LAK on r2SCAN geometries gives Be-doped 4H-SiC (P6₃mc, 1.3×10²¹ cm⁻³, 2.78% of Si sites substituted) (periodic array of neutral dopants, site beside 4 C (hexagonal), at the undoped r2SCAN lattice, site symmetry 3m, no spin-orbit coupling) (remark: not checked against measurements; another form is close in energy, and other methods may prefer it) a shift on doping of the lowest level into which the conduction band edge splits (minority spin) of 0.100 eV, a spectral weight of the lowest level into which the conduction band edge splits (minority spin) of 84 %, a shift on doping of the second-lowest level into which the conduction band edge splits (minority spin) of 0.323 eV and a spectral weight of the second-lowest level into which the conduction band edge splits (minority spin) of 15 %.

HSE06 on r2SCAN geometries predicts that bulk AlSb (F-43m) in which Sn substitutes for 6.25% of the Al (N_Sn = 1.1×10²¹ cm⁻³) (periodic array of neutral dopants, at the undoped r2SCAN+rVV10 lattice, no spin-orbit coupling) (remark: not checked against measurements; its carriers are neither clearly free nor bound; the conduction band edge is ill-defined) has a shift on doping of the lowest level into which the conduction band edge splits (minority spin) of -0.207 eV, a spectral weight of the lowest level into which the conduction band edge splits (minority spin) of 52 %, a shift on doping of the second-lowest level into which the conduction band edge splits (minority spin) of 0.081 eV and a spectral weight of the second-lowest level into which the conduction band edge splits (minority spin) of 45 %.

TASK on r2SCAN geometries gives Si-doped cubic SrTiO3 (Pm-3m) with 3.7% of the Ti sites substituted (6.2×10²⁰ cm⁻³) (periodic array of neutral dopants, at the undoped r2SCAN lattice, no spin-orbit coupling) (remark: not checked against measurements) a shift on doping of the lowest level into which the conduction band edge splits of 0.011 eV, a spectral weight of the lowest level into which the conduction band edge splits of 90 %, a shift on doping of the second-lowest level into which the conduction band edge splits of 0.169 eV and a spectral weight of the second-lowest level into which the conduction band edge splits of 7 %.

r2SCAN on r2SCAN+rVV10 geometries gives 2H-MoS2 (P63/mmc) with a substitutional Zr_Mo density of 7.7×10²⁰ cm⁻³ (4.17% of the Mo sublattice) (bulk layered crystal, periodic array of neutral dopants, at the undoped r2SCAN+rVV10 lattice, no spin-orbit coupling) (remark: not checked against measurements; its carriers just fill a band of the ordered array, and might be free in a random alloy) a shift on doping of the lowest level into which the conduction band edge splits of 0.006 eV, a spectral weight of the lowest level into which the conduction band edge splits of 59 %, a shift on doping of the second-lowest level into which the conduction band edge splits of 0.089 eV and a spectral weight of the second-lowest level into which the conduction band edge splits of 35 %.